Calculated properties

1. Ni2In-type Rb2S (P63/mmc): GW (G0W0@LDA) theoretical band gap 3.72 eV
2. Pb2SnTiO6 (Fm-3m, #225): DFT (PBEsol) density 8.810 g/cm³, mean distance to the nearest neighbour 2.134 Å, lattice constant a 7.992 Å, mean distance from the Sn site to its 6 nearest neighbours 2.047 Å